Simulation summary

BEEF-vdW run on orthorhombic Fe2Au5Si (No. 55) (remark: not the ground state) finished: net magnetization = 0.8 μB per atom
r2SCAN run on CoNi5 (P-62m), -2% biaxial strain in the (0001) plane finished: net magnetization = 0.9 μB per atom